Simulation summary

Y4PdZn2Al (R-3m), (10-10) surface, 4.3 Å film by r2SCAN+SOC -> DOS within ~0.2 eV of EF 1.117 states/eV per atom
MnNi (Pmma) by BLYP -> calculated band gap Eg 0.0 eV [observed: MnNi (L1_0, P4/mmm): band gap 0 eV (a metal, no gap)]
InAl₃P₂As₂ (Amm2) by GW (G0W0@r2SCAN) -> calculated maximum gap around the Fermi energy 1.515 eV, calculated occupied-unoccupied gap 1.515 eV
MnNi5Sb (P4/mmm), neutral Sb vacancy, 28-atom cell, from the pure elements by PET-OMat-S (machine-learned potential) -> E_f 3.2 eV
TiNb₄ (C2/m), (100) face, film thickness 20.2 Å by GGA-PBEsol -> surface energy 2.6 J/m²
ordered Sr₀.₈Ca₀.₂Te (I4/mmm), (110) face, film thickness 6.6 Å by GGA-PBEsol -> surface energy 0.3 J/m²
Sn₃Ge₃Si (Imm2) by r²SCAN -> unit-cell parameter a 4.250 Å, b-axis lattice constant 4.274 Å, c 42.35 Å
ScPdGa₄ (P2₁/m), neutral palladium-on-gallium antisite defect (Pd_Ga) (6-fold site), calculated in a cell of 24 atoms by GGA-PBEsol -> DOS within ~0.4 eV of EF 0.337 states/eV per atom
Ca4Sn2S3O5 (Pm) by r²SCAN -> electron effective mass m* 0.35 m0
Ba₂AuP (R3m) by r²SCAN -> formation energy from the elements -1.0 eV per atom
BaAg₅Zn₂ (Immm) by mBEEF -> DOS within ~0.2 eV of EF 0.404 states/eV per atom
titanium monotelluride (P4/nmm), neutral tellurium vacancy (V_Te), calculated in a cell of 32 atoms by BEEF-vdW -> DOS within ~0.4 eV of EF 0.798 states/eV per atom
HfTi₂N₄ (Cmcm), neutral nitrogen vacancy (V_N) (next to 4 Ti), 42-atom supercell, referenced to the pure elements by GGA-PBEsol -> E_f 1.8 eV
thortveitite-type yttrium disilicate, silicon-site copper (Cu_Si), substitution level 1/6 by HSE -> ΔE_sub 11.3 eV
SnGe4C (I-4m2) by r2SCAN+D3(BJ) -> DOS within ~0.4 eV of EF 0.177 states/eV per atom
Ti₄VN₄ (I4/m) by PBEsol+SOC -> calculated band gap Eg 0.0 eV
IrCo₂Ga (F4̄3m), cobalt-site zinc (Zn_Co) (next to 4 Co and 4 Ir), substitution level 1/16 by optPBE-vdW -> DOS within ~0.4 eV of EF 0.998 states/eV per atom, spin polarization near the Fermi level -55.10 %, total magnetic moment per cell 22.22 Bohr magnetons, largest on-site spin moment 1.635 Bohr magnetons
Heusler MnFe₂Si, manganese-site indium (In_Mn), substitution level 1/8 by r²SCAN (remark: doubtful) -> ΔE_sub 1.8 eV
Zr₃CoGe₂ (Pnma), (100) face, film thickness 5.3 Å by r²SCAN -> DOS within ~0.2 eV of EF 0.900 states/eV per atom
PtNi6AgAl8 (Cmmm), neutral Ni-on-Al antisite (8-fold site), 32-atom cell by r²SCAN -> DOS within ~0.4 eV of EF 0.429 states/eV per atom
Rb2ZrCl4Br2 (I4/m) by GAM (remark: doubtful: it includes the strain energy of another functional's geometry) -> formation energy from the elements -1.8 eV per atom
FeNi₅ (P4/mmm) by HSE -> total magnetic moment per atom 1.1 μB/atom
Pt₃Ge₂Si₂ (C2/m) by HSE (remark: doubtful: it includes the strain energy of another functional's geometry) -> formation energy from the elements -0.6 eV per atom
La₃FeC₃ (Cmcm), (010) face, film thickness 10.6 Å by r²SCAN (remark: doubtful) -> surface energy 0.9 J/m²